DFT results

We ran r2SCAN+rVV10//rev-vdW-DF2 on the reaction CCHC* → CHC* + C* on Rh(111) precovered with 4.0 C per nm² (1.01 nm² cell) (remark: not checked against measurements; the layer rearranges into a higher form than its reference, and a lower one may exist; the slab's lower magnetic state isn't used) and found that its reaction energy relative to isolated adsorbed species, without coadsorbate interactions is 0.48 eV.

When the complex formed by lithium at the magnesium position and scandium at the magnesium position in rock salt MgO (charge +1, spin 1/2, about Cs symmetry, nucleus: Sc with 6 O at 2.06 to 2.13 Å, part of the defect, 3.6 Å from the atom with the most spin) is calculated with PBEsol on HSE06 geometries (remark: transition-metal guests' couplings missed their lab check; HSE06, which gave the structure, may spread the hole too far), the a$_{iso}$(⁴⁵Sc) is -1.06 MHz and the anisotropic hyperfine constant b of ⁴⁵Sc (A∥ = a + 2b) is 0.15 MHz.

We ran LAK on r2SCAN geometries on a Zn atom (bonded to 5 O; 3.57 Å from the defect) at an O vacancy with one H 3.7 Å away (charge -1; as H on metal; the missing O was bonded to 1 Ga and 3 Zn; the metals nearest to the vacant site are Ga at 1.3 Å, Ga at 1.7 Å, Zn at 2.3 Å, Zn at 3.3 Å and Zn at 3.4 Å) in amorphous indium gallium zinc oxide with an atomic ratio of In:Ga:Zn = 1:3:6 (remark: such values missed their lab check; a learned potential made the glass; metals trap two of the electrons, and in HSE06 such forms are almost never as stable as charge +1) and found that its ⁶⁷Zn quadrupole coupling C_Q (eQV_zz/h) is -26.0 MHz.

When a Ru atom (in O3Ru; bonded to 3 O, and to In of the surface) of reacted RuO4 (split into O3Ru (on In and P) and O (on In and P)) on bare InP(110) (coverage 0.68 per nm²) is calculated with r2SCAN on r2SCAN+rVV10 geometries (remark: other products may be lower), the atoms-in-molecules (AIM) charge on Ru in the ground state is 0.92 e.

We ran HISS on Ca on Y's site in cubic Y2O3 in Ia-3 (on the Y site with 6 O neighbours at a mean 2.28 Å, net spin 1 μB at charge 0 and 0 μB at charge -1) (remark: the same atoms are lower as another defect; such values missed their lab check) and found that its vertical photoluminescence energy for electron capture at charge 0 is 3.81 eV.

We ran r²SCAN on iridium at the aluminum position in NbAl$_3$ in I4/mmm, tetragonal (the lowest of the inequivalent sites, rich limits set by the pure elements or spontaneous vacancies, ignoring other compounds) (remark: not checked against measurements) and found that its heat of solution of bulk iridium at the Nb-rich limit is -0.39 eV and its heat of solution of bulk iridium at the Al-rich limit is 0.25 eV.

We ran HSE on Sb on C's site in C in Fd-3m (charge 0, spin 1/2, about C3v symmetry, nucleus: C with 4 C at 1.53 to 1.55 Å, 4.39 Å from the atom with the most spin, mean of 3 alike) (remark: the cell is far too small for this state) and found that its isotropic ¹³C hyperfine coupling constant is 39.6 MHz, its anisotropic ¹³C HFC A$_{aniso}$ (A∥ = A$_{iso}$ + 2A_aniso) is 0.46 MHz, its atomic spin population (Voronoi partitioning) is 0.009 electrons, its s-orbital spin population in the atom's PAW sphere is 0.005 electrons and its p contribution to the site's PAW-sphere spin magnetisation is 0.001 electrons.

We ran r2SCAN+rVV10 on rock salt AlN with Li on 12.5% of the cation sites and Ta on 12.5% of the cation sites (stress-free, one quasi-random Al36Li6Ta6N48 cell) (remark: not checked against measurements) and found that its unit-cell parameter a is 4.115 Å.

We ran harmonic transition-state theory on optB88-vdW//rev-vdW-DF2 on Si$_2$H$_6$* ⟶ SiH$_3$SiH$_2$* + H* on a 5.1 nm⁻² F-precovered, Si-terminated IrSi(011) surface (b < a < c) (1.57 nm² cell) (remark: the same calculation in rev-vdW-DF2 missed its lab check on clean surfaces' barriers; an adsorbed state may be short-lived; it may split as it lands) and found that its log10(k$_1$/s⁻¹), forward step, T = 200 °C is 10.8, its log10(k$_1$/s⁻¹), forward step, T = 300 °C is 11.1 and its log10(k$_1$/s⁻¹), forward step, T = 400 °C is 11.3.

We ran HISS on aluminum at the titanium position in rutile TiO$_2$ in P4$_2$/mnm, tetragonal (net spin 2 μB at charge +1 and 1 μB at charge 0) (remark: depends on the cell's size; the host also self-traps holes; from an extrapolated curve; such barriers missed their lab check, and real ones can be far lower) and found that its E$_b$,p (classical, CC diagram, q = 0 before capture) is 0.09 eV and its Marcus hole-capture barrier, q = 0 is 0.08 eV.

We ran r2SCAN-D4/SMD//B3LYP-D4 on the aqueous cleavage of the Ge-H bond of GeH2(GeH3)-H (a cluster model of germanium) by acid hydrolysis with H3O⁺ (3 further explicit waters, etchant at 1 mol/L, direct path with no adduct) (remark: this method missed its lab check; ωB97M-V's barriers for Ge and SiGe are far above those from measured etch rates) and found that its activation free energy at 25 °C (largest rise from the reactants or any earlier minimum) is 132.7 kJ/mol and its log10 of the Eyring rate constant per bond (s⁻¹) at 25 °C and 1 M etchant is -10.5.

When an O atom (bonded to 2 In and 2 Zn; 3.43 Å from the defect) at an O vacancy (charge +2; the missing O was bonded to 4 In; nearest metals In at 2.3 Å, In at 2.5 Å, In at 2.7 Å, In at 2.8 Å and Zn at 3.1 Å) in a-In-Zn-O (cation ratio In:Zn = 1:1) is calculated with HSE06 on r2SCAN geometries (remark: such values missed their lab check; a learned potential made the glass; includes a lasting rearrangement of the glass), the ¹⁷O quadrupole coupling C_Q (eQV_zz/h) is 4.49 MHz.

When the complex formed by aluminum at the silicon position and fluorine at the carbon position in 4H-SiC (4H polytype, charge +1, spin 1/2, on the hexagonal site of Si and the quasi-cubic site of C, about Cs symmetry, nucleus: Si with 4 C at 1.87 to 1.89 Å, 3.08 Å from the atom with the most spin) is calculated with PBEsol on HSE06 geometries (remark: this charge is never the stable one), the atomic spin population (Voronoi partitioning) is 0.010 electrons.

We ran DD-r2SCAN on the complex formed by carbon at the silicon position and germanium at the silicon position in α-quartz SiO$_2$ (in its lowest form at each charge) (remark: not checked against measurements) and found that its defect relaxation volume for q = 0 is -28.8 Å3, its rate of change of formation energy with (001) in-plane biaxial tensile strain at charge 0 is 113 meV/%, its dE_f/dε for uniaxial stress ∥ [100] (ε > 0 in tension, q = 0, min. over orientations) is 11 meV/% and its strain sensitivity of the defect formation energy under [100] uniaxial tensile stress, signed maximum over orientations (q = 0) is 74 meV/%.

When Ir(CH$_2$CHCH$_2$)$_3$ on H/Ir(211) at an H precoverage of 5.5 atoms/nm² (1.82 nm² cell) is calculated with RPBE//rev-vdW-DF2 (remark: the same calculation in rev-vdW-DF2 missed its lab check on clean surfaces), the adsorption energy (negative values indicate binding) is -0.66 eV and the change in adsorbate binding energy from the clean surface (positive = weakened, negative = strengthened) is 2.19 eV.

When the cleavage of adsorbed SiCl$_4$ to adsorbed SiCl$_3$ plus adsorbed Cl on Ru/Si-terminated CsCl-type RuSi(110) precovered to 2.1 tmm per nm² (0.97 nm² cell, tmm: trimethylenemethane) is calculated with rev-vdW-DF2 (remark: DFT didn't follow the whole path), the Si-Cl bond length in the transition state (breaking bond) is 2.25 Å, the magnitude of the TS imaginary frequency with the slab atoms held fixed is 117 1/cm, the transition-state net Bader charge of the adsorbate is -0.33 e and the zero-point energy contribution to the forward activation barrier is -0.03 eV.